a mean-field microkinetic model on optB88-vdW//rev-vdW-DF2 (worse than guessing on published processes) run on thermal ALD of Ir on Ir(111) from Ir(EtCp)(chd), then chd, doses: 10 Pa for 2 s then 100 Pa for 10 s, with 5 s purges, chd: 1,3-cyclohexadiene (remark: this model missed its lab check; the model has no sink for the precursor's carbon, so any that stays limits growth; no growth of Ir, with solid C favoured; that may be false, as this functional puts deposition too far uphill; not yet steady) finished: net Ir GPC at 100 °C = 0.0065 atoms/nm²
r²SCAN+rVV10 run on 2H-molybdenum disulfide (P63/mmc), magnesium interstitial (Mg_i) (remark: a lower state may be missing) finished: unpaired-spin count for q = +2 = 0.0, unpaired-spin count for q = +1 = 1, unpaired-spin count for q = 0 = 0.0, on-site magnetic moment of Mg in the +1 charge state, integrated over the PAW sphere = 0.04 Bohr magnetons
HSE06 on r²SCAN geometries run on amorphous InGaZnO4, Ga atom (with a share of the trapped electrons; neighbours O at 1.89, 1.93 and 1.93 Å; nearest metal In at 2.64 Å; 3.13 Å from the defect) at interstitial H (charge -1; as a hydroxyl; nearest metals Ga at 2.4 Å, Zn at 2.6 Å, In at 2.8 Å, Ga at 3.1 Å and Zn at 3.3 Å) (remark: such values missed their lab check; a learned potential made the glass; metals trap two of the electrons, and in HSE06 such forms are almost never as stable as charge +1; includes a lasting rearrangement of the glass) finished: C_Q (e²qQ/h) of ⁷¹Ga = -20.1 MHz, quadrupolar asymmetry = 0.57
scalar-relativistic Hartree-Fock run on single gas-phase pair of neutral Co and Ir atoms, lowest electronic state found, relative to the separate atoms (remark: not checked against measurements; lacks spin-orbit coupling, which matters here) finished: interatomic potential at 1 Å = 145.1 eV, interatomic potential at 1.1 Å = 89.56 eV, interatomic potential at 1.2 Å = 56.96 eV, interatomic potential at 1.3 Å = 37.35 eV, interatomic potential at 1.4 Å = 25.19 eV, interatomic potential at 1.5 Å = 17.14 eV